Computed values

the (100) Y<sub>2</sub>W<sub>2</sub>O<sub>7</sub> surface (No. 88) was studied in r2SCAN+U, where its surface energy σ equals 1.46 J/m^2.
As on Se's site in Zn2Al2Se5 (P21) was studied in r2SCAN, against HSE06's band edges, where its donor ionization energy equals 2.62 eV, its acceptor ionization energy equals 0.65 eV, its energy separation between the deepest defect level and the nearest band edge equals 0.65 eV, its defect PL peak position equals 1.98 eV and its classical capture barrier equals 2.18 eV.
tetragonal inverse spinel magnesium orthostannate was studied in r2SCAN, where its net magnetization equals 0.00 μB per atom.
Gd<sub>3</sub>ZrO<sub>5</sub>N (No. 36) was studied in HSE06, where its heat of formation equals -3.16 eV per atom.
Within the study of a defect (r2SCAN, against HSE06's band edges, with one trapped carrier's self-interaction removed), Li at the Be position (LiBe) in Be<sub>4</sub>Se<sub>3</sub>S (No. 215) is found to have a mid-gap defect formation energy in the most favourable chemical-potential limit of 0.26 eV.
the (210) CrNb<sub>4</sub>S<sub>4</sub> surface (No. 87) was studied in r2SCAN, where its surface energy σ equals 0.95 J/m^2.
calcium strontium orthosilicate (No. 14) was studied in HSE06, where its calculated lowest direct bandgap equals 6.42 eV.
gadolinium titanium niobate (No. 33) (elements: metals) was studied in r2SCAN, where its lowest energy change on exchanging the positions of two dissimilar atoms equals 0.20 eV.
BaLaS2 (R-3m) was studied in r2SCAN, where its V/N equals 28.7 Å³/atom.
Within r2SCAN+D4, Nb<sub>5</sub>Sb<sub>9</sub>Se<sub>20</sub> (No. 1) (remark: the magnetic order is undecided) is found to have a net magnetization of 0.06 μB per atom.
Within PBEsol, Zr<sub>7</sub>N<sub>8</sub> (No. 225) is found to have a bulk modulus K of 239 GPa.
HfW<sub>8</sub> (No. 139) was studied in r2SCAN, where its calculated bandgap energy equals 0.00 eV.